{"formula": "Ru occupying the Cu site at the (211) twin boundary in θ-CuAl2", "case": "1.36 solute atoms per nm²", "xc": "RPBE", "remark": "not checked against measurements; may include another fault beside the boundary", "segregation energy from the same sort of site in bulk CuAl2 (negative if bound) (most stable site) [eV]": -0.33}